Calculated properties

Formula  Space group  Functional  Result
AgZnGa2  Pmna  DFT (r2SCAN)  worst-axis resistivity scaling figure of merit ρ0 × λ 11.2 ×10⁻¹⁶ Ω m²
La2Cu2In  Cmmm  DFT (r2SCAN)  worst-axis resistivity scaling figure of merit ρ0 × λ 21.2 ×10⁻¹⁶ Ω m²
Bi2MgRhO6  P21/c  DFT (r2SCAN)  worst-axis resistivity scaling figure of merit ρ0 × λ 95.9 ×10⁻¹⁶ Ω m²; transport spin polarization Pt -99 %
La2CuZn3Ge4  P-4m2  DFT (r2SCAN)  worst-axis resistivity scaling figure of merit ρ0 × λ 106 ×10⁻¹⁶ Ω m²